DFT results

compound	symmetry	system	method	remark	result
Ba2TiFeO6	Fm-3m	neutral Ti vacancy, 40-atom cell, from the pure elements	hybrid DFT (HSE06)	doubtful: it includes the strain energy of another functional's geometry	formation energy 13.41 eV
AgCuAl3	P-3m1, #164	-	hybrid DFT (HSE06)	doubtful: it includes the strain energy of another functional's geometry	formation energy -0.03 eV per atom
Sr8PtBi5	I-4, #82	Vac(Bi)^0 (site 1 of 2), 28 atoms/cell	hybrid DFT (HSE06)	-	density of states within about 0.4 eV of the Fermi level 0.180 states/eV per atom
AgTl2VCl6	-	(10-10) slab, film thickness ~12 Å, plane indexed on the ordered lattice	DFT (r2SCAN)	-	largest spin moment on one atom 1.826 μB